Calculations on the gas-phase product complex Ir(N(CH$_3$)$_2$)(CO)$_3$·Al(N(CH$_3$)$_2$)2Cl from the ligand exchange IrCl(CO)$_3$ + Al(N(CH$_3$)$_2$)3 (in the singlet electronic state) with r2SCAN-D4//ωB97X-D3(BJ) (remark: not checked against measurements) yield a ΔH(298 K) relative to separated reactants of -182.6 kJ mol⁻¹.

With PW6B95-D3(BJ)//ωB97X-D3(BJ), we obtain for the reactant complex of the gas-phase ligand exchange Ni(acac)2 + Al(CH3)2Cl → Ni(acac)Cl + Al(acac)(CH3)2 (triplet; acac: acetylacetonate) (remark: not checked against measurements; a ground state's spin is unsure) a ΔH(298 K) relative to separated reactants of -126.9 kJ mol⁻¹.

Calculations on the prereaction complex for gas-phase formation of Ta(NH$_2$)$_2$Br$_3$ and HBr from Ta(NH$_2$)Br$_4$ and NH$_3$ by protonolysis (in the singlet electronic state) with ωB97M-V//ωB97X-D3(BJ) (remark: not checked against measurements) yield a ΔH(298 K) relative to separated reactants of -100.2 kJ mol⁻¹.

Calculations on the product complex for the gas-phase ligand-exchange reaction TaHF$_4$ + AlH$_3$ → TaH$_2$F$_3$ + AlH$_2$F (in the singlet electronic state) with r2SCAN-D4//ωB97X-D3(BJ) (remark: not checked against measurements) yield a ΔH(298 K) relative to separated reactants of -138.0 kJ mol⁻¹.

With r2SCAN-D4//ωB97X-D3(BJ), we obtain for an intermediate of the gas-phase ligand exchange MoO2F2 + Al(N(CH3)2)3 → MoO2(N(CH3)2)F + Al(N(CH3)2)2F (total spin 0, having both the existing and the new bonds) (remark: not checked against measurements) a ΔH(298 K) relative to separated reactants of -178.1 kJ mol⁻¹.

With PW6B95-D3(BJ)//ωB97X-D3(BJ), we obtain for the post-reactive complex for RhCl3 + SiH(CH3)3 → RhHCl2 + SiCl(CH3)3 (ligand exchange, gas phase) (singlet state) (remark: not checked against measurements; a ground state's spin is unsure) a ΔH(298 K) relative to separated reactants of -197.2 kJ mol⁻¹.

Calculations on the prereaction complex for gas-phase formation of Hf(NH$_2$)$_4$ and HF from Hf(NH$_2$)$_3$F and NH$_3$ by protonolysis (in the singlet electronic state) with PW6B95-D3(BJ)//ωB97X-D3(BJ) (remark: not checked against measurements) yield a ΔH(298 K) relative to separated reactants of -58.9 kJ mol⁻¹.

Calculations on the product complex of the gas-phase ligand exchange Cu(P(CH3)3)(acac) + AlCl3 → Cu(P(CH3)3)Cl + Al(acac)Cl2 (singlet; acac: acetylacetonate) with PW6B95-D3(BJ)//ωB97X-D3(BJ) (remark: not checked against measurements) yield a ΔH(298 K) relative to separated reactants of -239.8 kJ mol⁻¹.

Calculations on the reactant complex of the gas-phase protolysis Ir(Me-amd)(CO)2 + HCl → IrCl(CO)2 + HMe-amd (singlet; HMe-amd: N,N'-dimethylacetamidine, Me-amd: N,N'-dimethylacetamidinate) with PBE0-D3(BJ)//ωB97X-D3(BJ) (remark: not checked against measurements) yield a ΔH(298 K) relative to separated reactants of -37.3 kJ mol⁻¹.

With r2SCAN-D4//ωB97X-D3(BJ) (ωB97X-V for some structures), we obtain for an intermediate of the gas-phase ligand transfer MoCl$_5$ + Al(N(CH$_3$)$_2$)3 → Mo(N(CH$_3$)$_2$)Cl$_4$ + Al(N(CH$_3$)$_2$)2Cl (doublet, both the original and the newly formed bonds present) (remark: not checked against measurements) a ΔH(298 K) relative to separated reactants of -159.6 kJ mol⁻¹.

With PW6B95-D3(BJ)//ωB97X-D3(BJ), we obtain for the reactant complex of the gas-phase oxidative addition Rh(EtCp) + CH3OH → RhH(CH3O)(EtCp) (triplet spin state) (remark: not checked against measurements) a ΔH(298 K) relative to separated reactants of -61.3 kJ mol⁻¹.

Calculations on the product complex of the gas-phase protolysis MoHCp(CO)3 + HI → MoHI(CO)3 + CpH (singlet) with PW6B95-D3(BJ)//ωB97X-D3(BJ) (remark: not checked against measurements) yield a ΔH(298 K) relative to separated reactants of 26.9 kJ mol⁻¹.

Calculations on the reactant complex of the gas-phase abstraction Co(Me-amd)2 + CH3 → Co(CH3NC(CH3)NCH2)(Me-amd) + CH4 (triplet; Me-amd: N,N'-dimethylacetamidinate) with PBE0-D3(BJ)//ωB97X-D3(BJ) (remark: not checked against measurements) yield a ΔH(298 K) relative to separated reactants of -73.2 kJ mol⁻¹.

With r2SCAN-D4//ωB97X-D3(BJ), we obtain for the reactant complex of the gas-phase ligand exchange Nb((CH3)3CN)(N(CH3)2)3 + AlH(CH3)2 → NbH((CH3)3CN)(N(CH3)2)2 + Al(N(CH3)2)(CH3)2 (in the singlet electronic state) (remark: not checked against measurements) a ΔH(298 K) relative to separated reactants of -151.5 kJ mol⁻¹.

Calculations on the reactant complex of the gas-phase protolysis Al(CH3)2Cl + CH3SH → Al(CH3S)(CH3)2 + HCl (singlet) with PBE0-D3(BJ)//ωB97X-D3(BJ) (remark: not checked against measurements) yield a ΔH(298 K) relative to separated reactants of -74.8 kJ mol⁻¹.

With PW6B95-D3(BJ)//ωB97X-D3(BJ), we obtain for an intermediate species in the vapor-phase ligand exchange of WOF$_4$ with In(CH$_3$)$_3$ producing WO(CH$_3$)F$_3$ and In(CH$_3$)$_2$F (total spin 0, having both the existing and the new bonds) (remark: not checked against measurements) a ΔH(298 K) relative to separated reactants of -35.8 kJ mol⁻¹.

Calculations on the prereaction complex for gas-phase formation of Mo(CH$_3$O)Br$_3$ and HBr from MoBr$_4$ and CH$_3$OH by protonolysis (triplet spin state) with ωB97M-V//ωB97X-D3(BJ) (remark: not checked against measurements) yield a ΔH(298 K) relative to separated reactants of -73.2 kJ mol⁻¹.

With ωB97M-V//ωB97X-D3(BJ), we obtain for the product complex of the gas-phase protolysis MoH2Cl2 + H2 → MoH3Cl + HCl (triplet) (remark: not checked against measurements) a ΔH(298 K) relative to separated reactants of 99.6 kJ mol⁻¹.

Calculations on the reactant complex of the gas-phase addition MoO2(acac)2 + N2H4 → MoO(NH2NH)(acac)2(OH) (singlet; acac: acetylacetonate) with PBE0-D3(BJ)//ωB97X-D3(BJ) (remark: not checked against measurements) yield a ΔH(298 K) relative to separated reactants of -33.5 kJ mol⁻¹.

Calculations on the post-reactive complex in the gas-phase reaction of RuHCl(CO)$_3$ with H$_2$ to give RuH$_2$(CO)$_3$ and HCl (in the singlet electronic state) with PW6B95-D3(BJ)//ωB97X-D3(BJ) (remark: not checked against measurements) yield a ΔH(298 K) relative to separated reactants of 41.1 kJ mol⁻¹.

With PW6B95-D3(BJ)//ωB97X-D3(BJ), we obtain for the product complex for the gas-phase ligand-exchange reaction PtF$_6$ + Al(CH$_3$)$_2$Cl → PtClF$_5$ + Al(CH$_3$)$_2$F (triplet spin state) (remark: not checked against measurements; strong spin-orbit coupling is left out) a ΔH(298 K) relative to separated reactants of -448.4 kJ mol⁻¹.

Calculations on an intermediate of the gas-phase protolysis Si(CH3)3(N(CH3)2) + HBr → SiBr(CH3)3 + HN(CH3)2 (singlet electronic state, Si still bonded to N and H newly bonded to N, no other reacting bonds present) with PW6B95-D3(BJ)//ωB97X-D3(BJ) (remark: not checked against measurements) yield a ΔH(298 K) relative to separated reactants of -60.5 kJ mol⁻¹.

With r2SCAN-D4//ωB97X-D3(BJ), we obtain for the reactant-side complex along the gas-phase abstraction path from Al(CH$_3$)$_3$ + CF$_3$ to Al(CH$_2$)(CH$_3$)$_2$ + CHF$_3$ (multiplicity = 2) (remark: not checked against measurements) a ΔH(298 K) relative to separated reactants of -18.8 kJ mol⁻¹.

Calculations on the prereaction complex for gas-phase formation of In(CH$_3$O)$_3$ and HCl from In(CH$_3$O)$_2$Cl and CH$_3$OH by protonolysis (in the singlet electronic state) with r2SCAN-D4//ωB97X-D3(BJ) (remark: not checked against measurements) yield a ΔH(298 K) relative to separated reactants of -82.6 kJ mol⁻¹.

With ωB97M-V//ωB97X-D3(BJ), we obtain for the gas-phase TiHBr$_3$···AlH$_3$ adduct formed prior to ligand exchange to TiH$_2$Br$_2$ and AlH$_2$Br (in the singlet electronic state) (remark: not checked against measurements) a ΔH(298 K) relative to separated reactants of -116.1 kJ mol⁻¹.

Calculations on the reactant complex of the gas-phase protolysis MoOCl$_4$ + CH$_3$C(O)OH → MoO(CH$_3$C(O)O)Cl$_3$ + HCl (in the singlet electronic state) with r2SCAN-D4//ωB97X-D3(BJ) (remark: not checked against measurements) yield a ΔH(298 K) relative to separated reactants of -70.0 kJ mol⁻¹.

Calculations on the reactant complex of the gas-phase ligand exchange Ni(tmeda)Cl2 + Al(C2H5)3 → Ni(tmeda)(C2H5)Cl + Al(C2H5)2Cl (triplet; tmeda: tetramethylethylenediamine) with ωB97M-V//ωB97X-D3(BJ) (remark: not checked against measurements) yield a ΔH(298 K) relative to separated reactants of -91.5 kJ mol⁻¹.

With PBE0-D3(BJ)//ωB97X-D3(BJ), we obtain for the gas-phase WH$_3$Cl$_3$···AlH$_3$ adduct formed prior to ligand exchange to WH$_4$Cl$_2$ and AlH$_2$Cl (in the singlet electronic state) (remark: not checked against measurements) a ΔH(298 K) relative to separated reactants of -125.6 kJ mol⁻¹.

Calculations on an intermediate of the gas-phase insertion Ru(CH3)Cp(CO)2 + SiF2 → Ru(SiF2CH3)Cp(CO)2 (total spin 0, having both the existing and the new bonds) with PBE0-D3(BJ)//ωB97X-D3(BJ) (ωB97X-V for some structures) (remark: not checked against measurements) yield a ΔH(298 K) relative to separated reactants of 17.7 kJ mol⁻¹.

Calculations on an intermediate species in the vapor-phase ligand exchange of Al(C$_2$H$_5$)$_2$F with Zn(C$_2$H$_5$)$_2$ producing Al(C$_2$H$_5$)$_3$ and Zn(C$_2$H$_5$)F (2S+1 = 1, bonds present: old and new, off-path structure) with PW6B95-D3(BJ)//ωB97X-D3(BJ) (remark: not checked against measurements) yield a ΔH(298 K) relative to separated reactants of -69.8 kJ mol⁻¹.

With PW6B95-D3(BJ)//ωB97X-D3(BJ), we obtain for the reactant complex (RC) of the oxidative addition Ru(CH$_2$CHCHCH$_2$)(CO)$_2$(g) + HBr(g) → RuH(CH$_2$CHCHCH$_2$)Br(CO)$_2$(g) (in the singlet electronic state) (remark: not checked against measurements) a ΔH(298 K) relative to separated reactants of -43.8 kJ mol⁻¹.

Calculations on the product complex for the gas-phase ligand-exchange reaction Co(CH$_2$CHCH$_2$)(CO)$_3$ + SiH(CH$_3$)$_3$ → CoH(CO)$_3$ + Si(CH$_2$CHCH$_2$)(CH$_3$)$_3$ (in the singlet electronic state) with PW6B95-D3(BJ)//ωB97X-D3(BJ) (remark: not checked against measurements) yield a ΔH(298 K) relative to separated reactants of -19.8 kJ mol⁻¹.